Computed values

With r²SCAN, we obtain for molybdenum mononitride (space group Pnma) a distance from molybdenum to the furthest atom in its first coordination sphere of 2.228 Å.